DFT results

Crystal; Case; Method; Net spin on all the Al atoms [electrons]; Net spin on all the Bi atoms [electrons]; Net spin on all the O atoms [electrons]
alpha-Al2O3; Bi on the Al site, q = +1, S = 1/2, approximately C3 symmetry; DD-PBE0 on HSE06 geometries; -0.01; 0.25; 0.75